DFT results

The initial uptake of RuO4 after the inhibitor pivalic acid (100 Pa; a full layer wherever it stays) on adsorbate-free TiN(100) paired with non-crystalline SiO2 bearing 4.1 OH per square nanometre (precursor partial pressure 10 Pa) was studied in transition-state theory on optB88-vdW//r2SCAN+rVV10 (no better than guessing on published processes) (remark: r2SCAN+rVV10 missed its lab check on sticking probabilities; first steps on ideal surfaces, not a film's selectivity; one patch of a glass that a learned potential made; the slab has a lower form; this approach missed its lab check on selectivity; uptake on TiN(100) is rough), where its log₁₀ of the uptake-rate ratio of TiN(100) to SiO2 at 250 °C equals 1.9.